Simulation summary

[DFT (LDA)] Sn4Si4C5Ge3 (P3m1), at 3 GPa: DOS within ~0.4 eV of EF = 0.151 states/eV per atom
[DFT-PBEsol] WGe2SiO8 (Cmm2, #35): DOS within ~0.4 eV of EF = 0.237 states/eV per atom, polycrystalline shear modulus in the Voigt-Reuss-Hill approximation = 130.2 GPa, E_VRH = 318.7 GPa
[DFT-r2SCAN] TiRuO4 (P-42_1m, #113): DOS within ~0.4 eV of EF = 0.482 states/eV per atom
[DFT-PBE] LiFe6Ga4 (R-3m, #166), (0001) plane strained biaxially by -4.5%, remaining dimensions unchanged: DOS within ~0.4 eV of EF = 0.501 states/eV per atom, DOS spin polarization near EF = -24.06 %, highest spin magnetic moment among all atomic sites = 1.963 μB
[DFT (LDA)] TaWMo2S8 (P3m1, #156), lattice parameters set to TaWMo2Se8 values (remark: doubtful): DOS within ~0.4 eV of EF = 0.190 states/eV per atom
[TPSS] Nb6CP5 (P2/m, #10), under 9 GPa pressure: DOS within ~0.4 eV of EF = 0.541 states/eV per atom
[LAK] Hf4AlN3 (P6_3/mmc, #194): DOS within ~0.4 eV of EF = 0.211 states/eV per atom
[DFT-PBE] Co2Ni3Si10 (I4/mmm), -2.25% biaxial strain in the (001) plane, other dimensions held: DOS within ~0.4 eV of EF = 0.155 states/eV per atom, energy difference ΔE with respect to the unstrained lattice = 14.86 meV atom⁻¹, ⟨σ∥⟩ (tension positive) = -8.800 GPa
[DFT-PBEsol] Nb4MnC2S4 (P2/m), +3% uniaxial strain along [100]: DOS within ~0.4 eV of EF = 0.454 states/eV per atom, DOS spin polarization near EF = -14.09 %, highest spin magnetic moment among all atomic sites = 1.688 μB, energy difference ΔE with respect to the unstrained lattice = 8.895 meV atom⁻¹, uniaxial stress (tension positive) = 6.997 GPa
[DFT-r2SCAN] Hf2Ta3WC6 (Cm), +2% biaxial strain in the (001) plane: DOS within ~0.4 eV of EF = 0.296 states/eV per atom
[DFT-PBE] TiMoS5 (Pmn21), at 4 GPa: DOS within ~0.4 eV of EF = 0.575 states/eV per atom
[PBE+D3(BJ)] Mo3ReS8 (Imm2, #44), +0.5% (010) biaxial strain: DOS within ~0.4 eV of EF = 0.246 states/eV per atom, energy difference ΔE with respect to the unstrained lattice = 0.493 meV atom⁻¹, ⟨σ∥⟩ (tension positive) = 1.107 GPa